Simulation summary

Si substituting for Mo at the coincidence interface of tetragonal MoSi2(110) with bcc Ta(110), one antisite atom per 1.06 nm², matched at 3:7 surface cells, rotated by 24.7°, Ta strained by 1.4% and -3.1%
functional: r²SCAN
remark: this method missed its lab check; an idealized interface, with no sites tried inside the Ta; the conductor would break within itself first
Rice-Wang change in the work of separation per antisite atom, antisite on the Ta fracture surface (negative if embrittling): -1.85 eV
change in the work of separation per area (antisite atom on the Ta fracture surface): -0.28 J/m²